First-principles data

Si0.5Ge0.5(100)-(2×1), with one H on each dimer atom, after replacing 6.5 H per nm² by I, removal of one surface atom as SiI4(g), 1.23 nm² cell / HSE06//r2SCAN+rVV10 (remark: not checked against measurements; an upper bound; one random arrangement of the alloy) / removal energy (at the easiest site found, with any ligands taken from the surface) 3.30 eV